Calculated properties

Crystal, Space group, Case, Method, Remark, Largest atomic spin magnetic moment [Bohr magnetons], expt.
InNiO3 (indium nickel oxide), "Pnma, No. 62", "(100) surface plane, film 10.6 angstroms in thickness", DFT-PBEsol, doubtful: two programs disagree under PBEsol, 0.597, -
ilmenite-type magnesium metasilicate, -, "Re_Mg, 1 of 14 replaced", DFT-PBEsol, "doubtful: differences from other cells or methods may come from unequal k-meshes, smearings or other settings", 0.569, -
Ca2PbI6 (calcium lead iodide), "P-31m, No. 162", "Va_Ca×, supercell of 27 atoms", mBEEF, -, 0.119, -
Zr-Mn-Pt compound Zr2MnPt9, "P4/mmm, No. 123", "N_i×, supercell of 24 atoms", DFT-PBEsol, doubtful: the result may have an error that comes from the set-up or the analysis, 3.398, -
Ba-Pt-Ni compound Ba2PtNi, "R3m, No. 160", -, DFT (LDA), doubtful: the smearing may have much effect on the result, 0.000, -
YHBrI, -, "Va_Br× in a sheet, supercell of 36 atoms", vdW-DF2, "doubtful: differences from other cells or methods may come from unequal k-meshes, smearings or other settings", 0.139, -
Fr3MnO4 (francium manganese oxide), "Imm2, No. 44", -, DFT-PBEsol, -, 1.448, -
AgCuF6 (silver copper fluoride), "R-3, No. 148", "(11-20) surface plane, film 7.9 angstroms in thickness", PBEsol+U, -, 0.001, -
2H-SnS2, P-3m1, "V substituting for Sn, 1 in 9", optB88-vdW, -, 1.032, -
SrH2PbO2Br2, "Cm, No. 8", "N_O (2-fold site), 1 of 16 replaced", hybrid DFT (HSE06), doubtful: the result may have an error that comes from the set-up or the analysis, 0.275, -
ZnBi2MnO6 (zinc bismuth manganese oxide), "R3, No. 146", -, r2SCAN+rVV10, -, 2.599, -
TiVO3 (titanium vanadium oxide), "R3c, No. 161", -, TASK, -, 2.320, -
melilite-type Ba2FeGe2O7, -, -, DFT (r2SCAN), -, 3.445, -
Ga2V2O7 (gallium vanadium oxide), "C2/m, No. 12", "(010) surface plane, film 8.5 angstroms in thickness", DFT-PBEsol, -, 0.756, -
Na2Mn3Cl8 (sodium manganese chloride), "R-3m, No. 166", "F_Cl (3-fold site), 1 of 16 replaced", DFT-PBEsol, doubtful, 4.131, -
CdZn5Te6, P3m1, "Sb substituting for Zn (site 4 of 5), 1 in 15", DFT-PBEsol, doubtful, 0.026, -
CaMnOS, "Cmc21, No. 36", -, LDA+U, not the ground state, 4.541, -
Ge3Bi11SeTe21, "P31m, No. 157", -, GAM, -, 0.155, -
TiMnRhGe (titanium manganese rhodium germanide), "F-43m, No. 216", "(110) surface plane, film 12.6 angstroms in thickness", DFT-PBEsol, -, 2.804, -
ordered FeGa0.5Al0.5, "Fm-3m, No. 225", "Va_Fe×, supercell of 32 atoms", DFT (r2SCAN), "doubtful: the cell, or its vacuum, may be too small for this result", 2.908, -
Pd9Ni2Te, P4/mmm, "neutral Te-on-Pd antisite (site 4 of 4), 24-atom cell", HSE12, -, 1.664, -
Cr4AgZnTe4Se4, "Imm2, No. 44", -, HISS, -, 3.304, -
iron(II) tantalate, "C2/m, No. 12", -, MS0, -, 3.662, FeTa2O6 (P42/mnm): ordered moment = 4.08 μB (for Fe)
NiGaF6 (nickel gallium fluoride), "R-3, No. 148", "(10-10) surface plane, film 4.2 angstroms in thickness", hybrid DFT (HSE06), -, 2.192, -
L10 CoPt, P4/mmm, "Sb substituting for Co, 1 in 16", r2SCAN+rVV10, -, 2.213, -
BaReF6 (barium rhenium fluoride), "R-3m, No. 166", -, DFT-PBEsol, -, 1.692, -
Ag2CuPO4, "P1, No. 1", "Va_Cu×, supercell of 32 atoms", DFT (r2SCAN), -, 0.295, -
copper(II) hexafluorosilicate, "P-1, No. 2", -, mBJ, -, 0.915, -
AgCr4AlS8 (silver chromium aluminum sulfide), "F-43m, No. 216", -, DFT (LDA), "not the ground state; doubtful: the moment doesn't fit the electron count, so bands are partly filled on this k-mesh", 2.713, -
Rb2NaMnO4 (rubidium sodium manganese oxide), "P21/m, No. 11", "(010) surface plane, film 5.9 angstroms in thickness", hybrid DFT (HSE06), -, 1.636, -
Ca2VO4 (calcium vanadium oxide), "Pbam, No. 55", "(010) surface plane, film 9.2 angstroms in thickness", HSEsol, -, 0.848, -
MnNiF6 (manganese nickel fluoride), "R-3, No. 148", "(11-20) surface plane, film 9.9 angstroms in thickness", r2SCAN+rVV10, -, 2.828, -